HSE06+D3(BJ) gives TiSn3SAsSe6 (Cm) (two solute atoms far from each other) a DOS within ~0.4 eV of EF of 0.201 states/eV per atom.
r²SCAN predicts that a Rh substitutional on Mg in NiAs-type MgTe (P6_3/mmc) (1 out of 18) has an a-axis length of 4.196 Å, a cell parameter along the c axis of 6.793 Å, a mean distance between the dopant and its 6 nearest neighbours of 2.857 Å and a change in cell volume per atom of -1.371 %.
HLE16 predicts that the (11-20) InAlAsSb surface (P3m1) (8.6 Å thin film) has a VBM depth below vacuum of 6.08 eV.
MACE-MPA-0 (machine-learned potential) predicts that NiTa2S6 (C2/m) (remark: doubtful: it includes the strain energy of another functional's geometry) has an E_f of -0.82 eV atom⁻¹.
r²SCAN+SOC predicts that neutral antisite Au on the In sublattice (site 4 of 4) in Au7AgIn6Sn2 (Pmm2) (supercell size: 32 atoms) has a DOS within ~0.4 eV of EF of 0.316 states/eV per atom.
HSE gives a neutral vacant Ta site (6-fold site) in Zr2Ta4C5Si (Pm) (supercell size: 24 atoms, reference: pure elements) (remark: doubtful: it includes the strain energy of another functional's geometry) a formation energy E_f of 5.41 eV.
r²SCAN gives a neutral interstitial N atom in La3Sc2Ge3 (P6_3/mcm) (supercell size: 32 atoms) a max. displacement of host atoms of 0.162 Å.
HSE gives a Pd substitutional on Ni in W2RuNi (P4/mmm) (1 out of 8) a DOS within ~0.4 eV of EF of 0.423 states/eV per atom.
SOGGA predicts that the (001) Nb2O2F3 surface (C2/c) (8.1 Å thin film) has a vacuum work function of 3.84 eV.
HSE gives a neutral native Si interstitial in Sc2FeSiSn (C2/m) (supercell size: 30 atoms) a DOS within ~0.4 eV of EF of 0.401 states/eV per atom.
GGA-PBEsol gives KH (Fm-3m) an a-axis length of 5.575 Å, a volumetric mass density of 1.538 g/cc, a mean nearest-neighbor separation of 2.787 Å and a mean separation ⟨d⟩ between potassium and its 6 closest neighbors of 2.787 Å. As measured, it has a = 5.7 Å (B1) and a density of 1.43 g/cm³ (298 K).
r²SCAN+D3(BJ) predicts that an atomically thin sheet of Ca2In2S5 (P-3m1) (layer count 2) has a VBM depth below vacuum of 5.89 eV.